Within HISS, an O vacancy near the interface of Al2SiO5 on GaN(0001) (0.8 Å into the amorphous Al2SiO5 from interface 1, the Ga face, (0001), of GaN against Al2SiO5, total charge 0, reaction: the O vacancy + H2 → 2 H on its cations) (remark: one path at one site in one model; the reactants have a lower arrangement; not checked against measurements) is found to have a forward activation energy of 0.39 eV and a reaction energy, ΔE of -0.90 eV.
a regular Si-O bond near the interface of SiO2-covered polar GaN faces (1.4 Å into the amorphous SiO2 from interface 2, the N face, (000-1), of GaN against SiO2, total charge 0, reaction: Si-O + H2 → Si-H + H-O) was studied in RPBE (remark: one path at one site in one model; the bonds that change differ from those named; may include a change elsewhere in the stack; not checked against measurements), where its forward activation energy equals 2.92 eV, its E_a,rev equals 1.32 eV and its reaction energy, ΔE equals 1.60 eV.
Within HSE06, oxygen vacancy near the a-La2O3/a-HfO2 interface (5.7 Å into the amorphous La2O3 from interface 1, total charge +1, reaction: H in the O vacancy → the vacancy + H on a nearby anion) (remark: one path at one site in one model; not checked against measurements) is found to have a forward activation energy of 2.26 eV, an E_a,rev of 0.41 eV and a reaction energy, ΔE of 1.85 eV.
oxygen vacancy (V_O) in the vicinity of the SiO2/Si(110) interface (0.1 Å into the Si from interface 1, total charge 0, reaction: Si-Si + H2 → Si-H + H-Si) was studied in r²SCAN (remark: one path at one site in one model; not checked against measurements), where its forward activation energy equals 2.19 eV, its E_a,rev equals 2.40 eV and its reaction energy, ΔE equals -0.21 eV.
Within HSE06, a Si dangling bond (backed by three Si) near the interface of HfO2 on Si(001) (0.7 Å into the Si from interface 2, the lower (001) face of Si against HfO2, total charge 0, reaction: Si-Cl + H2O → Si-OH + HCl) (remark: one path at one site in one model; an end point may not be fully relaxed; not checked against measurements) is found to have a forward activation energy of 0.93 eV.
Within r²SCAN+rVV10, V_O near the a-SiO2/1L-MoS2 interface (3.2 Å into the amorphous SiO2 from interface 1, total charge 0, reaction: Si-Si + H2O → Si-OH + H-Si) (remark: one path at one site in one model; an end point may not be fully relaxed; may include a change elsewhere in the stack; the reactants have a lower arrangement; not checked against measurements) is found to have a forward activation energy of 1.04 eV and a reaction energy, ΔE of -1.41 eV.
an Al dangling bond (backed by three N) near the interface of Si3N4 on the polar faces of Al0.25Ga0.75N (0.7 Å into the Al0.25Ga0.75N from interface 1, the metal face, (0001), of Al0.25Ga0.75N against Si3N4, total charge 0, reaction: Al-H → bare Al + H on a nearby anion) was studied in RPBE (remark: one path at one site in one model; not checked against measurements), where its forward activation energy equals 1.96 eV, its E_a,rev equals 0.04 eV and its reaction energy, ΔE equals 1.92 eV.
Within HISS, oxygen vacancy (V_O) in the vicinity of the Al2O3/Si(001) interface (2.8 Å into the amorphous Al2O3 from interface 1, the upper (001) face of Si against Al2O3, total charge +1, reaction: H in the O vacancy → the vacancy + H on a nearby anion) (remark: one path at one site in one model; not checked against measurements) is found to have a forward activation energy of 3.52 eV, an E_a,rev of 0.85 eV and a reaction energy, ΔE of 2.67 eV.
an O vacancy near the interface of amorphous La2O3 on amorphous SiO2 (0.3 Å into the amorphous SiO2 from interface 1, total charge +2, reaction: H in the O vacancy + H on a nearby anion → the vacancy + H2) was studied in r²SCAN (remark: one path at one site in one model; a doubtful saddle; no saddle lies above both ends; the reactants have a lower arrangement; not checked against measurements), where its forward activation energy equals 1.78 eV.
an As dangling bond (backed by three Ga) near the interface of HfO2 on GaAs(110) (1.2 Å into the GaAs from interface 2, the lower (110) face of GaAs against HfO2, total charge 0, reaction: As• + H2O → As-OH + H) was studied in RPBE (remark: one path at one site in one model; the released atom ends up bonded, not free; an end point may not be fully relaxed; more than one step, with one saddle converged; the path dips below its start; not checked against measurements), where its forward activation energy equals 1.90 eV.
Within RPBE, intact Si–O bond near the amorphous Al2O3/amorphous SiO2 interface (0.4 Å into the amorphous Al2O3 from interface 1, total charge 0, reaction: among the atoms of Si-O + a free H atom, a step that breaks Al-O, Al-O and Al-O and forms Al-O and O-H) (remark: one path at one site in one model; a more direct path may be much lower; not checked against measurements) is found to have a forward activation energy of 1.27 eV and an E_a,rev of 0.44 eV.
oxygen vacancy near the a-Hf0.5Zr0.5O2/a-SiO2 interface (1.9 Å into the amorphous SiO2 from interface 1, total charge 0, reaction: Si-Si + H2 → Si-H + H-Si) was studied in HISS (remark: one path at one site in one model; may include a change elsewhere in the stack; not checked against measurements), where its forward activation energy equals 2.94 eV, its E_a,rev equals 2.44 eV and its reaction energy, ΔE equals 0.50 eV.
an O dangling bond (backed by one Al) near the interface of amorphous Al2O3 on monolayer MoS2 (0.9 Å into the amorphous Al2O3 from interface 2, total charge 0, reaction: O-H + H′2 → O-H′ + HH′) was studied in HISS (remark: one path at one site in one model; not checked against measurements), where its forward activation energy equals 1.79 eV, its E_a,rev equals 1.79 eV and its reaction energy, ΔE equals 0.00 eV.
Within LC-ωPBE, a C dangling bond (backed by three Si, a C adatom over a second-layer C) near the interface of SiO2 on the polar faces of 4H-SiC (0.5 Å into the amorphous SiO2 from interface 1, the Si face, (0001), of 4H-SiC against SiO2, total charge 0, reaction: C• + HF → C-F + H) (remark: one path at one site in one model; a route with other bond changes is lower; the released atom ends up bonded, not free; an end point may not be fully relaxed; more than one step, with one saddle converged; the path dips below its start; not checked against measurements) is found to have a forward activation energy of 1.75 eV.
a threefold-coordinated Si atom bonded to two Ge and one O close to the interface between a HfO2/SiO2 bilayer and Si0.75Ge0.25(001) epitaxially strained to Si (0.4 Å into the Si0.75Ge0.25 from interface 4, the lower (001) face of Si0.75Ge0.25 against SiO2, total charge +1, reaction: Si-H → H in one of that atom's back bonds) was studied in r²SCAN (remark: one path at one site in one model; a carrier stays in the bands, so the reacting atoms have another charge; the same calculation in HSE06 missed its lab check), where its forward activation energy equals 1.90 eV, its E_a,rev equals 0.11 eV and its reaction energy, ΔE equals 1.79 eV.
Within HSE06, a Si dangling bond (backed by two Si and one Ge) near the interface of SiO2 on Si0.5Ge0.5(001) strained to Si (0.8 Å into the Si0.5Ge0.5 from interface 2, total charge +1, reaction: Si-H + H on an anion → bare Si + H2) (remark: one path at one site in one model; the H2 is bound to the site; the reactants have a lower arrangement; this method missed its lab check) is found to have a forward activation energy of 0.25 eV and a reaction energy, ΔE of -0.02 eV.
V_O near the a-HfO2/1L-MoS2 interface (2.1 Å into the amorphous HfO2 from interface 1, total charge +1, reaction: H in the O vacancy → the vacancy + H on a nearby anion) was studied in HISS (remark: one path at one site in one model; the path may cross electronic states; may include a change elsewhere in the stack; not checked against measurements), where its forward activation energy equals 2.74 eV.
Within r²SCAN+rVV10, V_O near the interface of m-ZrO2 (001) over amorphous SiO2 (0.2 Å into the monoclinic ZrO2 from interface 1, total charge 0, reaction: the O vacancy + H2 → 2 H on its cations) (remark: one path at one site in one model; not checked against measurements) is found to have a forward activation energy of 0.62 eV, an E_a,rev of 1.58 eV and a reaction energy, ΔE of -0.96 eV.
Within r²SCAN+rVV10, a dangling bond of Ge3≡Ge• type near the Ge(001)/GeO2 interface (0.9 Å into the Ge from interface 1, total charge 0, reaction: Ge-F + H2O → Ge-OH + HF) (remark: one path at one site in one model; HSE06 and r2SCAN have different tops; not checked against measurements) is found to have a forward activation energy of 1.03 eV and an E_a,rev of 0.79 eV.
Within RPBE, an unbroken Al-O bond near the interface between amorphous Al2O3 and a single WSe2 layer (1.8 Å into the amorphous Al2O3 from interface 1, total charge 0, reaction: among the atoms of Al-O + HF, a step that breaks Al-O and O-H and forms Al-F and O-H) (remark: one path at one site in one model; a more direct path may be much lower; may include a change elsewhere in the stack; the top is that of the reactants' approach, before the bond breaks; not checked against measurements) is found to have a forward activation energy of 0.59 eV and an E_a,rev of 0.01 eV.
Within r²SCAN, an O vacancy near the interface of Al-doped HfO2/SiO2 on Si(001) (0.2 Å into the amorphous HfO2 from interface 3, the second interface of SiO2 with HfO2, total charge +1, reaction: H in the O vacancy → the vacancy + H on a nearby anion) (remark: one path at one site in one model; an end point may not be fully relaxed; not checked against measurements) is found to have a forward activation energy of 2.15 eV.
a Si dangling bond (backed by three O) near the interface of nitrided SiO2 on Si0.75Ge0.25(110) strained to Si (6.1 Å into the amorphous SiO2 from interface 1, total charge 0, reaction: Si• + HF → Si-F + H) was studied in LC-ωPBE (remark: one path at one site in one model; the released atom ends up bonded, not free; the reactants have a lower arrangement; not checked against measurements), where its forward activation energy equals 0.93 eV and its reaction energy, ΔE equals -1.69 eV.
an As dangling bond (back-bonded to two Ga) near the Al2O3/As-terminated GaAs(001) interface (0.7 Å into the GaAs from interface 1, the upper As-terminated (001) face of GaAs against Al2O3, total charge 0, reaction: As-H + H′2 → As-H′ + HH′) was studied in r²SCAN+rVV10 (remark: one path at one site in one model; an end point may not be fully relaxed; more than one step, with one saddle converged; not checked against measurements), where its forward activation energy equals 1.03 eV.
a regular Si-O bond near the interface of SiO2-covered polar Al0.25Ga0.75N faces (1.6 Å into the amorphous SiO2 from interface 1, the metal face, (0001), of Al0.25Ga0.75N against SiO2, total charge 0, reaction: Si-O + H2O → Si-OH + H-O) was studied in r²SCAN (remark: one path at one site in one model; may include a change elsewhere in the stack; not checked against measurements), where its forward activation energy equals 1.83 eV, its E_a,rev equals 3.05 eV and its reaction energy, ΔE equals -1.22 eV.
Within r²SCAN, oxygen vacancy near the a-ZrO2/a-Al2O3 interface (0.9 Å into the amorphous Al2O3 from interface 1, total charge +2, reaction: H in the O vacancy + H on a nearby anion → the vacancy + H2) (remark: one path at one site in one model; not checked against measurements) is found to have a forward activation energy of 0.81 eV.
an O vacancy near the interface of amorphous SiO2 on rutile SnO2(101) (1.9 Å into the rutile SnO2 from interface 1, total charge 0, reaction: the O vacancy + H2 → 2 H on its cations) was studied in r²SCAN (remark: one path at one site in one model; the H2 is bound to the site; not checked against measurements), where its forward activation energy equals 0.12 eV, its E_a,rev equals 1.49 eV and its reaction energy, ΔE equals -1.36 eV.
Within HSE06, a regular near-interface Hf-O bond for (100)-oriented orthorhombic Hf0.5Zr0.5O2 on amorphous Al2O3 (0.0 Å into the amorphous Al2O3 from interface 1, total charge 0, reaction: among the atoms of Hf-O + H2O, a step that breaks Al-O, Al-O, Al-O and O-H and forms Zr-O, Hf-O, Al-O, Al-O, Al-O and O-H) (remark: one path at one site in one model; a more direct path may be much lower; more than one step, with one saddle converged; not checked against measurements) is found to have a forward activation energy of 1.12 eV and an E_a,rev of 1.09 eV.
Within RPBE, a dangling bond of Ge3≡Ge• type near the Ge(001)/HfO2 interface (0.6 Å into the Ge from interface 1, the upper (001) face of Ge against HfO2, total charge 0, reaction: Ge• + HCl → Ge-Cl + H) (remark: one path at one site in one model; the released atom ends up bonded, not free; an end point may not be fully relaxed; more than one step, with one saddle converged; the path dips below its start; not checked against measurements) is found to have a forward activation energy of 0.60 eV.
an interface-adjacent O vacancy for o-HfO2(100) on a-SiO2 (1.9 Å into the amorphous SiO2 from interface 1, total charge 0, reaction: Si-Si + H2O → Si-OH + H-Si) was studied in r²SCAN+rVV10 (remark: one path at one site in one model; the bonds that change differ from those named; not checked against measurements), where its forward activation energy equals 2.20 eV, its E_a,rev equals 1.69 eV and its reaction energy, ΔE equals 0.51 eV.
regular Si–Si pair bond in the near-interface region of Si4O5N2 on Si(001) (1.0 Å into the Si from interface 1, total charge 0, reaction: Si-Si + H2S → Si-SH + H-Si) was studied in RPBE (remark: one path at one site in one model; not checked against measurements), where its forward activation energy equals 1.90 eV, its E_a,rev equals 0.95 eV and its reaction energy, ΔE equals 0.94 eV.
a regular Si–N bond in the interfacial region of Si2N2O on Si(001) (2.2 Å into the amorphous Si2N2O from interface 1, total charge 0, reaction: Si-N + H2 → Si-H + H-N) was studied in HISS (remark: one path at one site in one model; the top is that of the reactants' approach, before the bond breaks; not checked against measurements), where its forward activation energy equals 0.90 eV and its E_a,rev equals 1.93 eV.
a regular Hf-O bond near the interface of HfO2 on In-terminated InAs(001) (3.2 Å into the amorphous HfO2 from interface 1, the upper cation-terminated (001) face of InAs against HfO2, total charge 0, reaction: among the atoms of Hf-O + H2, a step that breaks In-O, In-O, O-Hf, O-Hf, Hf-O and H-H and forms In-O, In-H, O-Hf, O-H, O-Hf, Hf-O and Hf-O) was studied in HISS (remark: one path at one site in one model; a more direct path may be much lower; not checked against measurements), where its forward activation energy equals 1.00 eV and its E_a,rev equals 0.60 eV.